{"compound": "SrCaTl", "space_group": "Pnma, orthorhombic", "system": "(101) slab", "method": "DFT-PBEsol", "work function [eV]": 2.93}
{"compound": "Zr3SiO8", "space_group": "I-42m, tetragonal", "method": "DFT (LDA)", "formation energy [eV/atom]": -3.64}
{"compound": "Ti4TaC4", "space_group": "I4/m, tetragonal", "system": "(001) slab", "method": "DFT-r2SCAN", "surface energy [J/m2]": 1.85}
{"compound": "KPd2In3", "space_group": "Cmcm", "method": "r²SCAN+rVV10", "volume [Å³/atom]": 23.8}
{"compound": "Y2In", "space_group": "P63/mmc, hexagonal", "method": "DFT-r2SCAN", "remark": "the magnetic order is undecided", "magnetic moment [μB/atom]": 0.00}
{"compound": "Al5Sb3Te3", "space_group": "Pmm2, orthorhombic", "method": "DFT-HSE06", "calculated least direct gap [eV]": 1.61, "calculated band gap with spin-orbit coupling [eV]": 1.43, "density [g/cm³]": 4.30, "energy above competing phases [meV/atom]": 15}
{"compound": "LiCr(PO4)F", "space_group": "P-1, triclinic", "method": "HSE06, on the structure from r²SCAN+rVV10", "electronic permittivity in HSE06": 2.98}
{"compound": "Sc4GeS2", "space_group": "Cmcm, orthorhombic", "system": "(011) slab", "method": "DFT-r2SCAN", "surface energy [J/m2]": 1.11}